formula  symmetry  theory  result
Y₂Ni₂SiC  Immm  r2SCAN meta-GGA  interband ε_2 averaged over 800–2500 nm 19
Sc₂WFe₃  P6₃/mmc  r2SCAN meta-GGA  electric field gradient (EFG) V_zz at scandium nuclei 0.64 ×10²¹ V/m²; asymmetry parameter η of the Sc EFG tensor 0.00; size of the Sc NMR quadrupolar coupling C_Q 3.38 MHz; highest Sc NQR frequency 0.725 MHz; electric field gradient (EFG) V_zz at tungsten nuclei -21.3 ×10²¹ V/m²; asymmetry parameter η of the W EFG tensor 0.00
RbK₂Tl₂Cl₅  Immm  r2SCAN+rVV10 shifted to the HSE06 gap  direct absorption edge (α = 1 μm⁻¹) 4.30 eV; calculated absorption threshold measured from the band-gap energy 0.00 eV; direct absorption edge (α = 10 μm⁻¹) 4.66 eV; absorption coefficient at 589 nm from direct transitions 0.00 per μm; limiting efficiency of a 0.5-micrometre-thick solar cell based on the direct absorption spectrum 0.0 %
K₃CrPu₂Se₆  C2/m  r2SCAN+rVV10  effective DOS N_v (T = 300 K) 1.4e+19 cm^-3; VB1–VB2 splitting in the spin channel of the VBM 0.20 eV; depth of the opposite-spin valence-band top below the VBM 1.26 eV